Compound  Symmetry  Functional  Result
La2CuGe3  Pmm2  r2SCAN meta-GGA  formation enthalpy -0.79 eV atom⁻¹
PtIn2I8  C2/m  r²SCAN+rVV10  mean Bader atomic volume of platinum 24.3 Å³; mean Bader atomic volume of indium 22.0 Å³; mean Bader atomic volume of iodine 48.1 Å³
TcTeS  #216  r2SCAN meta-GGA  ε′(633 nm) 13; ε2 at 633 nm 17
Ca2C2At  #15  r2SCAN meta-GGA  formation enthalpy -0.60 eV atom⁻¹